| Crystal | Symmetry | Case | Functional | Result |
|---|---|---|---|---|
| Hf4Mn3Co2Ga3 | C2/m | - | r2SCAN | noncollinear stabilization energy relative to the most stable collinear configuration 0.0 meV per magnetic atom; frozen-geometry noncollinear (NCL) energy gain 0.0 meV per magnetic atom; E(lowest coplanar or collinear) − E(noncoplanar) 0.0 meV per magnetic atom; energy gain of the lowest magnetic state found (collinear or noncollinear) over the trial's own order 0.0 meV per magnetic atom; net magnetisation per magnetic atom with non-collinear spins allowed 0.69 μB; magnetization allowing for noncollinear spins 0.22 T |
| tetragonal Au<sub>2</sub>CmBr<sub>5</sub> | I4/m, #87 | - | r²SCAN+rVV10 | ΔH<sub>f</sub> -1.0 eV atom⁻¹ |
| orthorhombic Mn2 O6 Si1 | Pnnm, #58 | - | HSE06 | calculated minimum direct band gap 2.80 eV; ρ<sub>calc</sub> 5.00 g/cm^3; signed distance to the hull of all other phases (positive above) 79 meV atom⁻¹ |
| rhombohedral Al6 O12 Tc1(10-14) | R-3, #148 | - | r2SCAN | surface formation energy 1.6 J/m² |
| orthorhombic Ca1 Cu1 Ni1 Te3 | Ama2, #40 | - | r2SCAN | ρ<sub>calc</sub> 5.69 g/cm^3; signed distance to the hull of all other phases (positive above) 208 meV atom⁻¹; cohesive energy 3.45 eV atom⁻¹; D(E<sub>F</sub>) 0.36 per eV per atom |
| monoclinic Ba1 Be1 C2 O6 | C2, #5 | - | HSE06 | ΔH<sub>f</sub> -2.2 eV atom⁻¹ |
| AgZn2InSe4 | Pc | - | r²SCAN+rVV10 | total magnetic moment per atom 0.0 μ_B/atom |
| tetragonal O6 Os2 Zn1 | P4<sub>2</sub>/mnm, #136 | couplings: orders-hse06, transition: Néel, kelvin: 300 | UppASD on a fit to orders in HSE06 | frequency at the top of the magnon spectrum at 300 K 48.2 THz; Néel temperature T<sub>N</sub> adopted in atomistic spin dynamics (ASD) 1332 K |